Simulation summary

fluorinated (-111) facet of m-ZrO2 carrying 18.0 F per square nanometre, reaction ZrCl2* + 2 F* → Zr vacancy + ZrF2Cl2(g) at a top Zr atom (originally bonded to 6 F; already out on the surface, 6.4 Å from its lattice site), for a reconstructed variant of the surface, lateral cell area 1.33 nm²; HSE06-D3(BJ)//r2SCAN+rVV10 (remark: not checked against measurements; the surface has many rebuilt forms, and lower ones may exist; the surface is metastable, as it has a lower form); ΔE_des of the etch product: 2.44 eV